First-principles data

| crystal | space group | system | method | E_vac − E_CBM [eV] |
|---|---|---|---|---|
| Ge2O6Sn(100) surface | C2/c | terminated by O over O and Ge, from the bulk band edges | DFT-HSE06 | 4.73 |